Computed values

cubic CaO(100)/orthorhombic CdP2(100) interface / r2SCAN+rVV10 / work of separation W_sep: 0.571 J m⁻² / shortest interfacial contact distance: 2.26 Å / dipole-induced potential shift at the interface: -1.07 eV
W2C (Pbcn) / DFT-r2SCAN / calculated bandgap: 0.00 eV; vs expt.: band gap 0 eV (orthorhombic, metallic, no gap)
cubic LiF(100)/tetragonal BaTe3(001) interface / r2SCAN+rVV10 / work of separation W_sep: 0.145 J m⁻² / shortest interfacial contact distance: 3.10 Å / dipole-induced potential shift at the interface: -0.325 eV
GaN channel with an amorphous Mg0.7Al0.3O1.15 dielectric / dielectric-dependent PBE0 (remark: a learned potential made the glass) / calculated electronic band gap of the insulating layer: 6.15 eV
monoclinic LaVO4(001) covered by rhombohedral BaNiF6(10-10) / r2SCAN+rVV10 with HSE06 band edges / valence band discontinuity ΔEv (positive if higher in BaNiF6): -2.28 eV / conduction band discontinuity ΔEc (positive if higher in BaNiF6): -3.42 eV
PtO2/TeO2 heterobilayer / HSE06 with r2SCAN's spin-orbit shift / calculated energy gap of TeO2: 3.67 eV / calculated energy gap of PtO2: 3.43 eV
cubic BaF2(110)/tetragonal Ba2ZrO4(001) interface / r2SCAN+rVV10 / work of separation W_sep: 0.926 J m⁻² / shortest interfacial contact distance: 2.61 Å / dipole-induced potential shift at the interface: 0.0163 eV
cubic Nb(110)/cubic CaF2(111) interface / r2SCAN+rVV10 (remark: this method failed a lab check: work of separation) / work of separation W_sep: 0.540 J m⁻²
Pm-3m ScPd3(110) on F-43m GaN(110) / r2SCAN+rVV10 (remark: this method failed a lab check: work of separation) / work of separation W_sep: 2.35 J m⁻²
monoclinic Te2O5(001) covered by hexagonal GaN(10-10) / r2SCAN+rVV10 with HSE06 band edges / valence band discontinuity ΔEv (positive if higher in GaN): 1.13 eV / conduction band discontinuity ΔEc (positive if higher in GaN): 0.997 eV
monolayer antimonene/TiN(110) interface / r2SCAN+rVV10 (remark: the sheet didn't stay whole) / rigid work of separation: 2.20 J m⁻² / interlayer distance: 2.45 Å / work function Φ of the contact: 3.06 eV / change in vacuum level upon adsorption of the 2D material: 0.908 eV
TiO2(101) (I41/amd)/monoclinic HfSe3(001) interface / r2SCAN+rVV10 / work of separation W_sep: 0.302 J m⁻² / shortest interfacial contact distance: 3.09 Å / dipole-induced potential shift at the interface: 0.343 eV
ScHf3N4 (Pm-3m) / DFT-r2SCAN / K0: 268 GPa
BiMgZnInO6 (Pna21) / DFT-r2SCAN / net magnetization: 0.00 μB/atom
Rh(001)/ZnWO4(010) (wolframite type) stack / r2SCAN+rVV10 / interfacial distance: 2.00 Å
cubic TiN(100)/TiSi2(010) (Cmcm) interface, fit 2 / r2SCAN+rVV10 / work of separation W_sep: 1.87 J m⁻² / shortest interfacial contact distance: 1.99 Å / work function difference (TiN minus TiSi2): -1.03 eV